Simulation summary

r2SCAN run on rhombohedral Tb₇NiI₁₂ [R-3] finished: volumetric mass density = 6.01 g/cm^3, energy above the convex hull of competing phases = 2 meV atom⁻¹
r2SCAN run on CuTlAs [P4/nmm] finished: volumetric mass density = 8.59 g/cm^3, energy above the convex hull of competing phases = 19 meV atom⁻¹, energy of cohesion = 2.97 eV/atom, D(EF) = 0.39 per eV per atom